Simulation summary

## Cu2SiSe3 (Cc), (010) surface, 11.6 Å film
LDA results
remark: doubtful: it includes the strain energy of another functional's geometry
surface energy γ: 0.6 J/m^2

## monoclinic Sr2MgPt2Sn3 (Cm, no. 8), (010) surface plane, 6.6 Å thick layer
HSE06 results
remark: doubtful: it includes the strain energy of another functional's geometry
surface energy γ: 0.9 J/m^2

## Pb5S3Se2 (I4/mmm), (110) surface, 9.0 Å film
r²SCAN results
surface energy γ: 0.3 J/m^2

## orthorhombic ordered Hg0.2Zn0.8Te (Imm2, no. 44), (100) surface plane, 8.7 Å thick layer
LDA results
remark: doubtful: it includes the strain energy of another functional's geometry
surface energy γ: 0.4 J/m^2

## tetragonal LaRh2P2 (P4/nmm, no. 129), (100) surface plane, 6.2 Å thick layer
PBEsol results
surface energy γ: 1.4 J/m^2

## Ni2AuIn (I-4m2), (100) surface, 7.6 Å film
r²SCAN results
surface energy γ: 1.5 J/m^2

## In2GaP2As (I-4m2), (100) surface, 8.2 Å film
TPSS results
remark: doubtful: it includes the strain energy of another functional's geometry
surface energy γ: 0.5 J/m^2

## tetragonal Sr2Pd4P3 (I-4m2, no. 119), (100) surface plane, 8.4 Å thick layer
HISS results
remark: doubtful: it includes the strain energy of another functional's geometry
surface energy γ: 1.1 J/m^2

## L12 Pt3Sn, (111) surface plane, 4.6 Å thick layer
PBEsol results
surface energy γ: 1.5 J/m^2

## tetragonal AgSn4Se5 (I4/m, no. 87), (110) surface plane, 19.6 Å thick layer
HSE06 results
remark: doubtful: it includes the strain energy of another functional's geometry
surface energy γ: 0.2 J/m^2

## monoclinic RhCo4Pt3 (C2/m, no. 12), (010) surface plane, 5.3 Å thick layer
r²SCAN results
surface energy γ: 2.2 J/m^2

## La2ScZn (P4mm), (110) surface, 10.0 Å film
SevenNet-l3i5 (machine-learned potential) results
surface energy γ: 0.6 J/m^2

## rhombohedral VTa2NbC4 (R3m, no. 160), (11-20) surface plane, 6.2 Å thick layer
r²SCAN+SOC results
remark: doubtful: it includes the strain energy of another functional's geometry
surface energy γ: 3.3 J/m^2

## orthorhombic Ta2CN (Cmc2_1, no. 36), (110) surface plane, 12.4 Å thick layer
WC results
remark: doubtful: it includes the strain energy of another functional's geometry
surface energy γ: 3.0 J/m^2

## tetragonal Zr2AuGe2 (P4/mbm, no. 127), (100) surface plane, 6.8 Å thick layer
PBEsol results
surface energy γ: 1.8 J/m^2

## Mo4Cr5 (I4/mmm), (110) surface, 18.9 Å film
HSE06 results
remark: doubtful: it includes the strain energy of another functional's geometry
surface energy γ: 3.2 J/m^2

## rhombohedral RbDyO2 (R-3m, no. 166), (11-20) surface plane, 6.9 Å thick layer
PBEsol results
surface energy γ: 0.9 J/m^2

## monoclinic Rh2Cu5 (C2/c, no. 15), (001) surface plane, 10.0 Å thick layer
PET-OMat-S (machine-learned potential) results
surface energy γ: 2.0 J/m^2

## monoclinic CaV2O6 (C2/c, no. 15), (010) surface plane, 9.8 Å thick layer
r²SCAN results
surface energy γ: 0.5 J/m^2

## tetragonal MgFe4Rh5 (P4/mmm, no. 123), (110) surface plane, 4.2 Å thick layer
LDA results
remark: doubtful: it includes the strain energy of another functional's geometry
surface energy γ: 2.4 J/m^2

## Fe3As (P63/mmc), (10-10) surface, 13.0 Å film
PBEsol+SOC results
surface energy γ: 1.1 J/m^2

## trigonal Sc3Ru2Ir (P-3m1, no. 164), (10-10) surface plane, 3.9 Å thick layer
HSE06 results
remark: doubtful: it includes the strain energy of another functional's geometry
surface energy γ: 2.1 J/m^2

## rhombohedral FeCo3 (R-3m, no. 166), (11-20) surface plane, 4.9 Å thick layer
SevenNet-0 (machine-learned potential) results
surface energy γ: 2.2 J/m^2

## Cd3ZnS2Se2 (Amm2), (010) surface, 5.3 Å film
r²SCAN results
remark: doubtful: it includes the strain energy of another functional's geometry
surface energy γ: 0.5 J/m^2